Calculated properties

amorphous WO3 with 4.1 OH per nm² (a model of tungsten's native oxide), reaction O-H* + Mo(NtBu)2(NMe2)2 → O-Mo(NtBu)(NHtBu)(NMe2)2* (Mo(NtBu)2(NMe2)2 = bis(tert-butylimido)bis(dimethylamido)molybdenum), 1.46 nm² cell by r2SCAN+rVV10 (remark: not checked against measurements; one patch of a glass that a learned potential made) => ΔE, separated reactants → adsorbed products -2.00 eV
one adsorbed Mn atom on an Ta(110) substrate by GGA-PBEsol (remark: the same calculation in r2SCAN+rVV10 missed its lab check on barriers) => E$_{a}$ for hopping along the fast-diffusion direction 0.399 eV
AlN(10-10), with one OH on each top Al and one H on each top N, after replacing 2.2 OH per nm² by F, 0.93 nm^2 surface supercell by HSE06//r2SCAN+rVV10 (remark: the starting surface has a lower form) => VBM of the upper half of the slab vs. vacuum -8.01 eV, CBM of the slab's upper half vs. vacuum -2.13 eV
interstitial O at the asymmetric 48.9° grain boundary (1 -4 0)/(-10 -2 7) (Σ51) in bcc Mo, site ranked 63 of 121 from the most stable by a learned potential, 0.81 solute atoms per nm² by LAK + Landauer transport (remark: the same calculation in r2SCAN missed its lab check on pure metals' clean boundaries) => added area-specific resistance vs. the undoped boundary 0.032 fΩ m², ASR (area-specific resistance) 1.10 fΩ m², average reflection probability R for electrons incident from the (1 -4 0) grain 57.2 %, average reflection probability R for electrons incident from the (-10 -2 7) grain 55.2 %, Landauer conductance divided by cross-sectional area 0.5117 ×10¹⁵ S/m²
CH$_{2}$CHCH$_{2}$(ads) on CoSi$_{2}$(111) with Si termination and a precoverage of 16.1 Si/nm², cell cross-section 1.12 nm^2 by rev-vdW-DF2 => sum of net atomic Bader charges over the adsorbate -1.60 e, work function change upon adsorption, ΔΦ -0.76 eV, upper end of the adsorbate's harmonic vibrational spectrum 2970 1/cm
initially bare monoclinic ZrO2(-111), after adsorbing 0.8 HBr per nm², 1.33 nm² cell by r2SCAN+rVV10 (remark: from a provisional projection) => ICOHP(H-O), mean for added H bonded to 1 O -9.22 eV, average covalent bond order ICOBI between H and O for newly added H bonded to 1 O 0.78
SiCl$_{2}$(CH$_{3}$)$_{2}$ adsorbed on the Ni (111) facet by optB88-vdW//rev-vdW-DF2 (remark: the same calculation in rev-vdW-DF2 missed its lab check on binding energies) => harmonic Gibbs free energy of adsorption at 10 Pa and 200 °C 0.55 eV, harmonic Gibbs free energy of adsorption at 10 Pa and 300 °C 0.79 eV, harmonic Gibbs free energy of adsorption at 10 Pa and 400 °C 1.02 eV
amorphous InGaZnO4 (cooled at 3 K/ps), O atom (bonded to 1 In and 2 Ga; 2.63 Å from the defect) at interstitial H (charge -1; as H on metal; nearest metals Zn at 1.6 Å, Zn at 1.7 Å, Ga at 2.7 Å, In at 2.9 Å and In at 3.3 Å) by LAK on r2SCAN geometries (remark: such values missed their lab check; a learned potential made the glass; usually not the lowest form at this charge) => ¹⁷O quadrupolar coupling constant C_Q 5.34 MHz